First-principles data

| compound | system | theory | remark | Hf-177 isotropic HFCC [MHz] | axial part (A∥ − A_iso)/2 of the ¹⁷⁷Hf hyperfine tensor [MHz] |
|---|---|---|---|---|---|
| baddeleyite-type hafnium oxide | Sn_Hf-N_i associate, charge 0, spin 1/2, about C1 symmetry, nucleus: Hf with 7 O at 2.10 to 2.26 Å and 1 N at 2.25 Å, 2.25 Å from the atom with the most spin | PBEsol on HSE06 geometries | the isotropic part lacks core polarization | -9.18 | 1.96 |